Compound  Symmetry  System  Functional  Remark  Result  expt.
Cr4Si3  Pna21  -  r2SCAN  -  maximum atomic magnetic moment μ_max 2.75 μB; magnetization 0.03 T; absolute DOS spin polarization at E_F 17 %; energy of the lowest non-ferromagnetic order relative to the ferromagnetic state -76 meV per magnetic atom  -
Rh2MnAl  P4/mmm  -  r2SCAN  -  elastic shear modulus 93 GPa; E 241 GPa  -
Ca3Ti3Cu4  Amm2  -  r2SCAN  -  mean atomic volume 22 Å3/atom  -
Ba2Sb2Te5  P2_1  -  HSEsol  -  mean atomic volume 36 Å3/atom  -
CrAgAl2  P4/mmm  -  r2SCAN  -  mean atomic volume 15 Å3/atom  -
CsRb2As  Fm-3m  -  the RPA on the bulk modulus (on r2SCAN's orbitals)  -  RPA bulk modulus 16 GPa  -
Sn2GeO6  P21/c  -  r2SCAN+rVV10  -  calculated band gap 1.9 eV  -
YV6W  P4/nmm  -  r2SCAN  the magnetic order is undecided  maximum atomic magnetic moment μ_max 1.69 μB; magnetization 0.03 T; absolute DOS spin polarization at E_F 0.00 %  -
AlIrO3  Pc  -  r2SCAN  -  E_form -2.0 eV/atom  -
LaHf4Mo2  Immm  -  r2SCAN  -  density 11.01 g/cm^3; energy relative to the most stable decomposition products 200 meV per atom; E_coh per atom 5.68 eV/atom; total density of states (TDOS) at E_F 0.98 per eV per atom  -
MnZn2As2  P-3m1  -  r2SCAN  -  net magnetic moment μ 0.0 μ_B/atom  -
BeMnO2  I-42d  -  r2SCAN+U  -  net magnetic moment μ 0.0 μ_B/atom  -
Ti9SnSi2C6  R3m  -  r2SCAN  -  mean atomic volume 12 Å3/atom  -
ZnSeBr4  I-4  -  r2SCAN  -  bulk modulus B 12 GPa  -
CuZn2AlTe4  I-42m  -  BEEF-vdW  -  mean atomic volume 29 Å3/atom  -
HfV6Rh  P4mm  -  r2SCAN  -  maximum atomic magnetic moment μ_max 1.54 μB; magnetization 0.00 T; absolute DOS spin polarization at E_F 0.00 %; energy of the lowest non-ferromagnetic order relative to the ferromagnetic state -22 meV per magnetic atom  -
La2CuFeO6  R-3  start: HSE06  DFT (HSE06)  -  E_g (HSE06 starting point for G₀W₀) 1.39 eV  -
Sr2DyOsO6  C2/m  -  HSE06  4f levels left out  calculated band gap 2.1 eV  -
ZrO2(NO2)  Pmmn  -  r2SCAN+rVV10  -  E_form -1.8 eV/atom  -
In3As4F9  R-3m  -  r2SCAN+rVV10  -  E_form -1.9 eV/atom  -
SrBi2NiSe5  P-1  -  r2SCAN  -  density 6.03 g/cm^3; energy relative to the most stable decomposition products 44 meV per atom; E_coh per atom 3.43 eV/atom; total density of states (TDOS) at E_F 0.16 per eV per atom  -
MgRh2Sb2  P3m1  no spin  r2SCAN+rVV10  -  calculated band gap 0.0 eV  -
Mn2Pd5Au5  C2/m  -  r2SCAN  -  E_form -0.3 eV/atom  -
KAgNiF6  F-43m  -  r2SCAN+U  -  density 4.06 g/cm^3; energy relative to the most stable decomposition products 57 meV per atom  -
Gd2PdAuSe5  P-1  -  r2SCAN+rVV10  -  density 8.10 g/cm^3; energy relative to the most stable decomposition products 54 meV per atom; E_coh per atom 4.63 eV/atom; total density of states (TDOS) at E_F 0.04 per eV per atom  -
CuNi4O5  C2/m  -  r2SCAN+U  -  elastic shear modulus 88 GPa; E 230 GPa  -
Be4P2S  I-4m2  -  r2SCAN+rVV10  -  density 2.30 g/cm^3; energy relative to the most stable decomposition products 12 meV per atom; E_coh per atom 4.25 eV/atom  -
FeTiSnO6  Cm  -  r2SCAN+U+rVV10  -  density 4.75 g/cm^3; energy relative to the most stable decomposition products 89 meV per atom  -
Fr2RbScF6  Fm-3m  -  r2SCAN  -  bulk modulus B 35 GPa  -
Sr3Sn2S7  Pbam  -  r2SCAN+rVV10  -  density 4.13 g/cm^3; energy relative to the most stable decomposition products 15 meV per atom; E_coh per atom 4.37 eV/atom  Sr3Sn2S7 (orthorhombic, Cmc21): density = 4.31 g/cm³ (X-ray density)
Ba2MnF7  P-1  -  r2SCAN+U  -  E_form -3.7 eV/atom  -
Li5Ba4B30  P4/m  -  PBEsol  -  mean atomic volume 10 Å3/atom  -